[PBEsol + Landauer transport] bcc Mo asymmetric Σ75 (3 4̄ 0)/(2 1̄1 10) GB, 52.2° misorientation, with interstitial O, site at rank 3 of 142 in descending stability according to a machine-learned interatomic potential, solute atoms per area 0.67 nm⁻² (remark: the same calculation in r2SCAN missed its lab check on pure metals' clean boundaries): excess specific resistance relative to the clean boundary = 0.022 fΩ m², Sharvin-corrected specific resistance = 0.928 fΩ m², R̄ (incident from (3 4̄ 0) grain) = 53.4 %, R̄ (incident from (2 1̄1 10) grain) = 52.7 %, specific Landauer conductance (per unit area) = 0.5713 ×10¹⁵ S/m²
[PBEsol + Landauer transport] N at the asymmetric Σ75 52.2° GB with planes (3 4̄ 0)/(2 1̄1 10) in face-centred cubic Cu, energetically lowest configuration sampled, 4.17 solute atoms per square nanometre (remark: the same calculation in r2SCAN missed its lab check on pure metals' clean boundaries; the solute changed the boundary's structure): excess specific resistance relative to the clean boundary = 0.492 fΩ m², Sharvin-corrected specific resistance = 0.688 fΩ m², electron reflection coefficient R (mean) = 44.6 %, specific Landauer conductance (per unit area) = 0.6481 ×10¹⁵ S/m²